Computed values

Calculations on NMe3 adsorbed on bare W(110) (coverage 0.88 per nm², intact) with vdW-DF2 yield a shortest N_ads–W_surf bond distance of 2.60 Å.